Q: What does r²SCAN give for substitutional Sn on Ge or Si sites at the Si/Si0.75Ge0.25(001) heterointerface (incorporated dose: 1.66x10^14 at/cm2) (remark: the alloy is an ordered stand-in)?
A: The energy relative to the main interface site (in place of Si, in the interior of Si0.75Ge0.25) is 0.01 eV, the energy relative to the main interface site (in place of Ge, in the interior of Si0.75Ge0.25) is 0.02 eV, the energy relative to the main interface site (in place of Si, in the sixth atomic layer of Si0.75Ge0.25) is 0.01 eV, the energy relative to the main interface site (in place of Ge, in the third atomic layer of Si0.75Ge0.25) is 0.01 eV, the energy relative to the main interface site (in place of Ge, in the second atomic layer of Si0.75Ge0.25) is 0.01 eV and the energy relative to the main interface site (in place of Si, in the first atomic layer of Si0.75Ge0.25) is 0.00 eV.

Task: estimate the r2SCAN+rVV10 result for P63/mmc PtSn(10-11) on Pmn21 Ag3PSe4(010).
Answer: shortest distance across 2.46 Å and interface dipole -0.22 eV

Task: estimate the r2SCAN with hybrid band edges result for a 4H-SiC channel with an amorphous Sn0.6La0.4O1.8 dielectric (remark: a learned potential made the glass).
Answer: hole barrier 1.931 eV

Q: What does r2SCAN+rVV10 give for GeSb2Te4(0001) on a Ta2O5(100) substrate?
A: The work of separation is 0.29 J/m², the shortest distance across is 3.12 Å and the interface dipole is -0.08 eV.

Task: estimate the r2SCAN+rVV10 with HSE06 band edges result for Pt(111) in contact with ZrO2(210) (polar orthorhombic hafnia type).
Answer: electron barrier 2.76 eV

Q: What does r2SCAN with HSE06 band edges give for V on InAlAs2(001) (remark: this method failed a lab check: a barrier's change between two contacts on one III–V crystal; this method failed a lab check: a barrier's change between two nitrides or other such compounds on Si or Ge)?
A: The electron barrier is 0.64 eV and the hole barrier is 0.72 eV.

Q: What does dielectric-dependent PBE0 give for a 4H-SiC channel with an amorphous Zr0.7Y0.3O1.85 dielectric (remark: a learned potential made the glass)?
A: The calculated insulator gap is 5.777 eV.

Q: What does r2SCAN with HSE06 band edges give for the interface between ErSb and InGaAs2(001) (remark: this method failed a lab check: a barrier's change between two contacts on one III–V crystal; this method failed a lab check: a barrier's change between two nitrides or other such compounds on Si or Ge; 4f levels left out)?
A: The electron barrier is -0.02 eV and the hole barrier is 0.54 eV.

Task: estimate the r2SCAN+rVV10 with HSE06 band edges result for P21/c MoO2(10-1) on F-43m ZnTe(110) (remark: this method failed a lab check: a barrier's change between two metals on one substrate).
Answer: electron barrier 1.63 eV and hole barrier 0.40 eV

Task: estimate the r2SCAN+rVV10 with HSE06 band edges result for NbAu2(11-20) on a PbS(100) substrate (remark: this method failed a lab check: a barrier's change between two metals on one substrate).
Answer: hole barrier 0.27 eV

Q: What does r2SCAN+rVV10 with HSE06 band edges give for a vertical SnS2/PtS2 heterostructure of monolayers (remark: this method failed a lab check: barrier for holes)?
A: The hole barrier from the lower sheet into the upper is 0.504 eV.

Q: What does r2SCAN+rVV10 give for the Ni(111)/monolayer TiS3 junction (remark: the sheet didn't stay whole)?
A: The unrelaxed work of separation is 2.440 J/m², the spacing is 1.941 Å, the work function of the contact is 4.935 eV and the change of vacuum level on adding the sheet is 0.075 eV.

Q: What does r2SCAN+rVV10 with HSE06 band edges give for Ca(111) on a Li2CeN2(0001) substrate (remark: this method failed a lab check: a barrier's change between two metals on one substrate)?
A: The electron barrier is 1.39 eV and the hole barrier is 1.29 eV.

Q: What does r2SCAN+rVV10 give for Ta5B6(010) on a Hf2S(10-12) substrate?
A: The shortest distance across is 2.27 Å.

Task: estimate the r²SCAN result for the interface between HfB2 and AlP(001).
Answer: interface energy 1.66 J/m²

Q: What does r2SCAN+rVV10 give for Cr3C2(001) on a trigonal Si3N4(10-10) substrate (remark: this method failed a lab check: work of separation)?
A: The work of separation is 3.17 J/m².

Task: estimate the r2SCAN+rVV10 result for LaCuOS(102) on an AlInP2(100) [zincblende (110)] substrate.
Answer: work of separation 1.21 J/m², shortest distance across 1.80 Å and interface dipole -1.40 eV

Q: What does HSE06 + spin-orbit coupling give for In0.375Al0.625N/AlN on GaN(0001)?
A: The electron barrier from the first layer into the second is 1.765 eV, the calculated first layer's gap is 2.795 eV and the calculated second layer's gap is 5.080 eV.

Q: What does r2SCAN+rVV10 give for WP2(010) on a Nb3Si2(100) substrate?
A: The work of separation is 3.08 J/m², the shortest distance across is 2.26 Å and the contact potential is 1.67 eV.

Q: What does r2SCAN+rVV10 give for Sn(110) on a SrCaGe(001) substrate (remark: this method failed a lab check: work of separation)?
A: The work of separation is 1.51 J/m².

Task: estimate the r2SCAN+rVV10 result for CuAlS2(101) on a HfS2(0001) substrate.
Answer: work of separation 0.23 J/m², shortest distance across 2.28 Å and interface dipole 0.20 eV

Task: estimate the r2SCAN+rVV10 result for CuTe(001) on a KLaTe2(0001) substrate.
Answer: shortest distance across 3.51 Å and interface dipole 1.98 eV

Q: What does r2SCAN+rVV10 give for RuAl(110) on a Sc2S3(001) substrate?
A: The shortest distance across is 2.42 Å and the interface dipole is 0.52 eV.

Q: What does r2SCAN+rVV10 give for YPt3(110) on a NbP(101) substrate?
A: The work of separation is 3.97 J/m², the shortest distance across is 2.20 Å and the contact potential is 0.37 eV.

Q: What does r²SCAN give for the interface between Tb and BAs(001)?
A: The interface energy is -1.53 J/m².

Q: What does r2SCAN+rVV10 give for P-3m1 HfTe2(0001) on C2/m Al2O3(100)?
A: The shortest distance across is 3.31 Å and the interface dipole is -0.06 eV.

Task: estimate the a dielectric-dependent hybrid + spin-orbit coupling result for β-Al0.25Ga1.75O3/β-Al1.25Ga0.75O3 on β-Al0.25Ga1.75O3(010) (remark: this method failed a lab check: barrier for holes).
Answer: hole barrier from the first layer into the second 0.103 eV

Task: estimate the r2SCAN+rVV10 result for Pd(001) in contact with fluorite-structured CdF2(111) (remark: this method failed a lab check: a work of adhesion's change between two substrates).
Answer: work of separation 0.88 J/m², work of adhesion (at most twice the metal's surface energy) 0.88 J/m² and contact angle 126 degrees

Q: What does r2SCAN with HSE06 band edges give for the interface between HfNi2Ga and β-Ga2O3(001) (remark: this method failed its lab check)?
A: The electron barrier is -0.05 eV and the hole barrier is 4.24 eV.

Task: estimate the r2SCAN+rVV10 with HSE06 band edges result for the KBr(100)/Te(10-10) interface.
Answer: valence offset (film less substrate) -2.20 eV and conduction offset (film less substrate) 2.90 eV

Q: What does r2SCAN+rVV10 with HSE06 band edges give for monolayer GeSe on Ir(111) (remark: this method failed a lab check: a barrier's change between two contacts, against spectra)?
A: The electron barrier is 0.933 eV and the hole barrier is 0.938 eV.

Q: What does r²SCAN give for the interface between In and GaSb(110)?
A: The interface energy is 0.21 J/m².